Computed values

Within r²SCAN, CuK₂O₇P₂ in P4̄2₁m is found to have a net magnetization of 0.00 μB/atom. Within r²SCAN+U, Cu₂NiO₄ in I4₁/a is found to have a net magnetization of 0.00 μB/atom. Within r²SCAN+U, CrO₉P₃ in Cc is found to have a net magnetization of 0.23 μB/atom. CaCrO₇P₂ in P1̄ was studied in r²SCAN+U, where its net magnetization equals 0.36 μB/atom. FeIrO₆Zn in P3̄1c was studied in r²SCAN+U, where its net magnetization equals 0.00 μB/atom. BaCr5S8 in C2/m was studied in r²SCAN, where its net magnetization equals 0.00 μB/atom. Within r²SCAN, Cu₈O₇ in Cm is found to have a net magnetization of 0.00 μB/atom. Within r²SCAN+U, C-type VP3O9 in Cc is found to have a net magnetization of 0.15 μB/atom.